{"compound": "bare Pt(111) slab", "system": "surface Pt atom (bonded to 9 Pt, and to Si of the adsorbate; 0.1 Å above the adsorbate-free surface's top heavy atom; one of 2 alike) beside reacted SiH2I2 (split into SiH (on Pt), H (on Pt) and 2 × I (on Pt)), coverage 0.94 per nm²", "method": "r2SCAN on r2SCAN+rVV10 geometries", "remark": "other products may be lower", "Bader charge of Pt (ground state) [e]": -0.48, "Bader charge of Pt (with the core hole, counting its charge) [e]": -0.34, "range of the initial-state Pt 4f7/2 shifts over the like atoms (highest less lowest) [eV]": 0.08}
{"compound": "Ni2Si", "space_group": "Pnma", "system": "added Pt atom, having taken the site of one Ni, which it pushed off", "method": "r2SCAN", "Bader charge of Pt [e]": -0.95, "magnetic moment of Pt [μB]": 0, "relaxation volume [Å³]": 23.4, "shortest Pt-Si distance [Å]": 2.41, "shortest Pt-Ni distance [Å]": 2.65}
{"compound": "bare (101̄0) face of GaN", "system": "Pt atom (bonded to 4 C, and to N of the surface) of intact adsorbed Pt(MeCp)Me3, coverage 1.01 per nm²", "method": "r2SCAN on r2SCAN+rVV10 geometries", "remark": "partly dissociated, with a bond stretched by over 18%; at best metastable, as a reacted form is lower", "Bader charge of Pt (ground state) [e]": 0.59, "Bader charge of Pt (with the core hole, counting its charge) [e]": 0.56, "adsorbate's gain of Bader electrons with the core hole (which overstates the charge transfer)": 0.34}
{"compound": "Nb", "space_group": "Im-3m", "system": "Pt on Nb's site at the top of the slip by 1/2[1-11] on (110)", "method": "r2SCAN", "Bader charge of Pt (on the site nearest the fault plane) [e]": -1.85, "distance from Pt to its nearest atom (on the site nearest the fault plane) [Å]": 2.758, "Bader charge of Pt (far from the fault) [e]": -1.88, "distance from Pt to its nearest atom (far from the fault) [Å]": 2.857, "relaxation volume (far from the fault) [Å³]": -4.6}
{"compound": "platinum interstitial in amorphous Ti₃₈B₂₅N₃₇", "system": "relaxed from the largest voids, mean over sites", "method": "r2SCAN", "remark": "a learned potential made the glass", "Bader charge of Pt (at rest) [e]": -0.78, "Bader volume of Pt (at rest) [Å³]": 20.0, "magnetic moment of Pt (at rest) [μB]": 0, "distance from Pt to its nearest atom (at rest) [Å]": 2.14}